an Cl-decorated regular C-C bond near the interface of SiO2 on polar 4H-SiC faces, model 4 (1.1 Å into the 4H-SiC from interface 1, the Si face, (0001), of 4H-SiC against SiO2) was studied in r2SCAN (remark: one site in one model; shallow levels aren't counted; the passivant doesn't stay bonded at the defect; the defect moves or rebonds away from this site; its depth differs with its charge), where its stable charge state q at EF = EV (4H-SiC) equals 1 e and its thermodynamically stable charge state with the Fermi level at the 4H-SiC CBM equals -1 e.